{"formula": "In2S2Se2Zn", "sg": "P-42m, no. 111", "xc": "r2SCAN+rVV10", "net magnetization [μB per atom]": 0.00}